First-principles data

Within RPBE against the same mixture, Pt2SnSi (Pmn2_1, no. 31) (compare: mixture) is found to have a RPBE energy relative to the mixture of competing phases of 49 meV/atom.

Within RPBE against the same mixture, LiScZrO4 (Pmc2_1, no. 26) (compare: mixture) is found to have a RPBE energy relative to the mixture of competing phases of 6 meV/atom.

RbNdBeO3 (P6_3/mmc, no. 194) (compare: mixture) was studied in RPBE against the same mixture, where its RPBE energy relative to the mixture of competing phases equals 58 meV/atom.

Within RPBE against the same mixture, BaLu2ZnO5 (Pnma) (compare: mixture) is found to have a RPBE energy relative to the mixture of competing phases of 62 meV/atom.

dehydroxylated pyrophyllite (Al2Si4O11) (compare: mixture) was studied in RPBE against the same mixture, where its RPBE energy relative to the mixture of competing phases equals -8 meV/atom.

Within RPBE against the same mixture, CaBeSi (P6_3/mmc, no. 194) (compare: mixture) is found to have a RPBE energy relative to the mixture of competing phases of 30 meV/atom.

NaCaSbO4 (P2/m, no. 10) (compare: mixture) was studied in RPBE against the same mixture, where its RPBE energy relative to the mixture of competing phases equals -1 meV/atom.

Within RPBE against the same mixture, AgHgAsTe3 (Cc, no. 9) (compare: mixture) is found to have a RPBE energy relative to the mixture of competing phases of 11 meV/atom.

Pd3Sb (Fm-3m, no. 225) (compare: mixture) was studied in RPBE against the same mixture, where its RPBE energy relative to the mixture of competing phases equals 59 meV/atom.

CaNi3O6 (C2/m, no. 12) (compare: mixture) was studied in RPBE against the same mixture, where its RPBE energy relative to the mixture of competing phases equals -25 meV/atom.

Na3ThCl7 (P6_3mc, no. 186) (compare: mixture) was studied in RPBE against the same mixture, where its RPBE energy relative to the mixture of competing phases equals 20 meV/atom.

BePt(CN)2 (R3m, no. 160) (compare: mixture) was studied in RPBE against the same mixture, where its RPBE energy relative to the mixture of competing phases equals 307 meV/atom.

rhombohedral LaGaO3 (R-3c) (compare: mixture) was studied in RPBE against the same mixture, where its RPBE energy relative to the mixture of competing phases equals 73 meV/atom.

KFe4Se4 (Amm2, no. 38) (compare: mixture) was studied in RPBE against the same mixture, where its RPBE energy relative to the mixture of competing phases equals 33 meV/atom.

Within RPBE against the same mixture, Bi3NF6 (Pbcm, no. 57) (compare: mixture) is found to have a RPBE energy relative to the mixture of competing phases of 147 meV/atom.

NiAs-type PtSb (compare: mixture) was studied in RPBE against the same mixture, where its RPBE energy relative to the mixture of competing phases equals -11 meV/atom.

Within RPBE against the same mixture, monoclinic Cu2SiS3 (Cc, no. 9) (compare: mixture) is found to have a RPBE energy relative to the mixture of competing phases of 27 meV/atom.

alpha-molybdenum disilicide (compare: mixture) was studied in RPBE against the same mixture, where its RPBE energy relative to the mixture of competing phases equals -144 meV/atom.

Ra2BaPtPo2 (P-3m1) (compare: mixture) was studied in RPBE against the same mixture, where its RPBE energy relative to the mixture of competing phases equals 64 meV/atom.

Ba3Er2O6 (R-3c, no. 167) (compare: mixture) was studied in RPBE against the same mixture, where its RPBE energy relative to the mixture of competing phases equals 12 meV/atom.

TmRu3B2 (P6/mmm) (compare: mixture) was studied in RPBE against the same mixture, where its RPBE energy relative to the mixture of competing phases equals -3 meV/atom.

NaGaTi2O6 (Amm2) (compare: mixture) was studied in RPBE against the same mixture, where its RPBE energy relative to the mixture of competing phases equals 28 meV/atom.

SnP (P63/mmc) (compare: mixture) was studied in RPBE against the same mixture, where its RPBE energy relative to the mixture of competing phases equals 26 meV/atom.

PmMg14SnBi9 (P-1, no. 2) (compare: mixture) was studied in RPBE against the same mixture, where its RPBE energy relative to the mixture of competing phases equals 33 meV/atom.